Computed values

crystal	symmetry	theory	incompressibility [GPa]
Pt2PdIn	P4/mmm	r2SCAN	198
MgZrPd2Ga2	P-3m1	r2SCAN	109
cubic Sr$_{4}$Ta$_{3}$VO$_{12}$	Im$\bar{3}$m, #229	r²SCAN+U	173
hexagonal CaAl$_{12}$O$_{19}$	P6$_{3}$mc, #186	r2SCAN	202